Computed values

Crystal; Symmetry; Case; Method; Remark; Electronic density of states near the Fermi level (within about 0.4 eV) [states/eV per atom]
Ca2Ag3AlSn4; C222; Ge substituting for Sn (site 3 of 3), 1 in 12; PBEsol; -; 0.225
Au2Ca2PSb; P3m1; -; vdW-DF-C09; doubtful; 0.258